Calculated properties

## InGaAl2N4 [R3m]
GGA-PBEsol results
average electron effective mass: 0.18 m₀

## orthorhombic KNa$_2$CdH$_5$ [Immm, #71]
r2SCAN+D4 results
average electron effective mass: 0.39 m₀

## orthorhombic Ca$_2$MgSe$_3$ [Immm, #71]
v2-sregTM results
remark: doubtful
average electron effective mass: 0.41 m₀

## Sc3AlO6 [R-3]
r²SCAN results
average electron effective mass: 2.82 m₀

## MgCd3Te3Se [Pm]
optB88-vdW results
average electron effective mass: 0.08 m₀

## PCl2Br [P1]
HSE06+D3(BJ) results
average electron effective mass: 0.55 m₀

## triclinic ordered Hg$_{0.5}$Zn$_{0.5}$Se$_{0.875}$S$_{0.125}$ [P1, #1]
r²SCAN results
average electron effective mass: 0.06 m₀

## monoclinic ordered Mg$_{0.25}$Zn$_{0.5}$Cd$_{0.25}$S$_{0.25}$Te$_{0.75}$ [Pm, #6]
rMGGAC results
average electron effective mass: 0.23 m₀

## tetragonal Sr$_2$IrH$_5$ [I4mm, #107]
r²SCAN results
remark: doubtful
average electron effective mass: 0.95 m₀

## CuInSiTe3Se [P1]
GGA-PBEsol results
remark: doubtful
average electron effective mass: 0.11 m₀

## tetragonal ordered Sr$_{0.75}$Ba$_{0.25}$S [P4/mmm, #123]
GGA-PBEsol results
remark: doubtful
average electron effective mass: 0.42 m₀

## monoclinic Sr$_2$ThLi$_2$S$_5$ [C2/m, #12]
r²SCAN results
average electron effective mass: 0.61 m₀